Simulation summary

α-Al2O3 in R-3c, Ge on Al's site next to Zn on Al's site, in its lowest form at each charge by HSE06 (remark: its two charges lie on unlike sites or axes; not checked against measurements) -> transition level above valence band (+1/0) 0.45 eV, pressure coefficient of the transition level's height above the valence band (+1/0) 2 meV/GPa, pressure coefficient of the transition level's depth below the conduction band (+1/0) 49 meV/GPa
polar orthorhombic HfO2 in Pca2_1, point defect C_O, O site, CN = 4 (Hf), d_avg = 2.18 Å, M = 0 μB (q = +4), 1 μB (q = +3), metastable at q = +4 by r²SCAN (remark: it has rearranged away from the named sites; this method missed its lab check) -> transition level above valence band (+4/+3) 1.59 eV, transition level below conduction band (+4/+3) 3.34 eV
HfZrO4 in Pc, Mg on Hf's site next to a vacancy of O, on the O site with 2 Hf + 1 Zr neighbours at a mean 2.11 Å, net spin 1 μB at charge -1 and 0 μB at charge -2, in a metastable form at charge -2 by DD-r²SCAN -> transition level above valence band (-1/-2) 5.24 eV, transition level below conduction band (-1/-2) 1.10 eV
1T-HfS2, point defect Pt_i by r²SCAN+rVV10 with HSE06 band edges (remark: a lower state may be missing; not converged with the cell's size; spin-orbit coupling matters here, and is left out; less sure for a partly filled d or f shell) -> transition level above valence band (+3/+2) 0.56 eV, transition level below conduction band (+3/+2) 1.30 eV
C in Fd-3m, interstitial N, net spin 0 μB at charge +1 and 1 μB at charge 0 by DD-r²SCAN -> transition level above valence band (+1/0) 0.73 eV, transition level below conduction band (+1/0) 4.86 eV
trigonal LiNbO3, point defect Rh_Nb by r²SCAN with HSE06 band edges (remark: less sure for a partly filled d or f shell; the host's gap is unsure) -> transition level above valence band (-1/-2) 2.56 eV, transition level below conduction band (-1/-2) 2.47 eV
low quartz (SiO2), O_i-Sn_Si associate, minimum-energy configuration at every charge state by HSE06 (remark: not checked against measurements) -> transition level above valence band (+1/0) 1.75 eV, pressure coefficient of the transition level's height above the valence band (+1/0) 18 meV/GPa, pressure coefficient of the transition level's depth below the conduction band (+1/0) 88 meV/GPa
Ga1 In1 O4 Zn1 in P2/m, v_Ga-Hf_In associate, ordered cation arrangement, at the In site with 6 O nearest neighbours, mean distance 2.19 Å, net magnetization 1 μB in charge state +1 and 2 μB in charge state 0, metastable structure in charge state +1 by r²SCAN (remark: may be a broken-symmetry spin state; one charge is never the lowest (negative U); one charge would lose its carrier to a band; this method missed its lab check) -> transition level above valence band (+1/0) -0.13 eV, transition level below conduction band (+1/0) 1.92 eV
Mg1 Se2 Zn1 in P-4m2, point defect W_i, atomically ordered alloy by r²SCAN+rVV10 with HSE06 band edges (remark: a lower state may be missing; spin-orbit coupling matters here, and is left out; less sure for a partly filled d or f shell; an unsure finite-size correction; the host's gap may be too narrow) -> transition level above valence band (+3/+2) 0.95 eV, transition level below conduction band (+3/+2) 1.99 eV
bixbyite Sc2O3, point defect Co_i by DD-RSH-CAM (remark: a lower state may be missing; less sure for a partly filled d or f shell; a charge may not be stable; the host's gap may be too wide; this method missed its lab check) -> transition level above valence band (+1/0) 6.74 eV, transition level below conduction band (+1/0) 0.54 eV, transition level above valence band (0/-1) 6.97 eV, transition level below conduction band (0/-1) 0.31 eV, transition level above valence band (-1/-2) 7.02 eV, transition level below conduction band (-1/-2) 0.26 eV
beta-Ga2O3 in C2/m, v_O-Zr_Ga associate, on a 6-coordinated Ga (⟨Ga–O⟩ = 2.00 Å) and a 4-coordinated O (⟨O–Ga⟩ = 2.01 Å), M = 1 μB (q = +2) and 0 μB (q = +1), metastable structure at q = +2, +1 by HISS (remark: one charge is never the lowest (negative U); the pair isn't bound at some charges; this method missed its lab check) -> transition level above valence band (+2/+1) 3.02 eV, transition level below conduction band (+2/+1) 2.37 eV
ZB GaAs, v_As-C_As associate, overall spin moment 0 μB when the defect charge is +2, 1 μB when it is +1 by DD-r²SCAN (remark: one charge is never the lowest (negative U)) -> transition level above valence band (+2/+1) 0.42 eV, transition level below conduction band (+2/+1) 0.93 eV
cubic Y2O3 in Ia-3, point defect Ge_Y, at the Y site with 6 O neighbors (average distance 2.28 Å), spin moment 0 μB in the +1 charge state and 1 μB in the 0 charge state by DD-r²SCAN (remark: one charge is never the lowest (negative U)) -> transition level above valence band (+1/0) 5.02 eV, transition level below conduction band (+1/0) 1.79 eV
3C-SiC in F-43m, Au on Si's site, in its lowest form at each charge by DD-r²SCAN (remark: the spin is unsure; not checked against measurements) -> transition level above valence band (0/-1) 1.86 eV, pressure coefficient of the transition level's height above the valence band (0/-1) 4 meV/GPa, pressure coefficient of the transition level's depth below the conduction band (0/-1) -6 meV/GPa
zinc-blende GaP in F-43m, Pd on Ga's site, in its lowest form at each charge by DD-r²SCAN (remark: the spin is unsure; not checked against measurements) -> transition level above valence band (-1/-2) 1.48 eV, pressure coefficient of the transition level's height above the valence band (-1/-2) 4 meV/GPa, pressure coefficient of the transition level's depth below the conduction band (-1/-2) -22 meV/GPa
alpha-Bi2Se3, point defect Cl_i by HSE06 (remark: a lower state may be missing; the guest may have taken a host atom's site; spin-orbit coupling matters here, and is left out; this method missed its lab check) -> transition level above valence band (+1/-1) 0.45 eV, transition level below conduction band (+1/-1) 0.39 eV
sinoite (Si2N2O), point defect Cu_Si, overall spin moment 3 μB when the defect charge is 0, 2 μB when it is -1 by r²SCAN (remark: this method missed its lab check) -> transition level above valence band (0/-1) 0.95 eV, transition level below conduction band (0/-1) 4.68 eV
α-quartz GeO2 in P3_121, point defect B_Ge, M_tot = 2 μ_B at q = +1, M_tot = 1 μ_B at q = 0, metastable state at q = 0 by HISS (remark: the same atoms are lower as another defect; this method missed its lab check) -> transition level above valence band (+1/0) 1.02 eV, transition level below conduction band (+1/0) 5.89 eV
interstitial Ni in amorphous TiSi2O6, mean over the most stable site of each cell by PBEsol on r²SCAN geometries (remark: not checked against measurements; a learned potential made the glass) -> transition level above valence band (+2/+1) 1.33 eV
monoclinic ZrO2, point defect Cd_Zr, overall spin moment 2 μB when the defect charge is +2, 1 μB when it is +1 by HSE06 (remark: the same atoms are lower as another defect; the host itself traps this carrier about as well) -> transition level above valence band (+2/+1) 0.34 eV, transition level below conduction band (+2/+1) 4.95 eV
sellaite (MgF2), point defect Bi_Mg by DD-RSH-CAM (remark: spin-orbit coupling matters here, and is left out; a charge may not be stable; the carriers may be the host's own; the host's gap may be too wide) -> transition level above valence band (+3/+2) 3.66 eV, transition level below conduction band (+3/+2) 10.56 eV, transition level above valence band (+2/+1) 3.68 eV, transition level below conduction band (+2/+1) 10.54 eV
added W atom in organosilicate glass (SiCOH), methyl-to-silicon ratio 2:3, mean over the most stable site of each cell by PBEsol on r²SCAN geometries (remark: not checked against measurements; the glass is a bond-switching model) -> transition level above valence band (+2/+1) 1.20 eV
Zn<sub>4</sub>SeS<sub>3</sub> in P-43m, Zn-site B, chemically ordered alloy by r²SCAN with HSE06 band edges (remark: the host's gap may be too narrow; this method missed its lab check) -> transition level above valence band (+1/-1) 2.88 eV, transition level below conduction band (+1/-1) 0.15 eV